At the r2SCAN, of the electrons alone, at long wavelengths level, alumina (Pnnm, no. 58) shows a birefringence Δn of 0.004 and an optical refractive index of 1.689. Measurements on Al2O3 (corundum, R-3c) find a size of the birefringence of 0.008 (single crystal, visible). Measurements on Al2O3 (phase not stated) find a refractive index of 1.76 (at 500 nm, bulk).
At the r2SCAN+rVV10 level, the Hf-Au compound HfAu₂ (I4/mmm, no. 139) shows a density ρ of 17.50 g/cm^3, an energy of cohesion of 5.38 eV atom⁻¹ and a D(E_F) of 0.357 per eV per atom.
According to Meep, on r2SCAN+rVV10 with the gap of HSE06, bismuth oxytelluride (I4/mmm, no. 139) has a wire-grid PER at 248 nm of 31.6 dB and an optical transmission through the wire-grid polarizer (WGP) at 248 nm of 50 %.
According to HSE06, FeSbO4 (I41md) has a maximum magnetic moment on an individual atom of 4.04 μ_B, a magnetisation μ_0M of 0.00 T and an E(lowest non-FM order) − E(FM) of -94 meV per magnetic atom.